{"formula": "rutile-type TiO2(110) slab with 3.5 HBr per nm² adsorbed on its originally bare surface", "case": "1.15 nm² supercell", "xc": "r2SCAN+rVV10", "remark": "from a provisional projection; sensitive to the slab's thickness", "initial-state average ICOHP of the back bonds to Ti left unbroken, for surface O that gains 1 added H neighbors [eV]": -6.06, "ICOHP_avg,after of retained O–Ti back bonds for surface O coordinated by 1 added H [eV]": -3.74}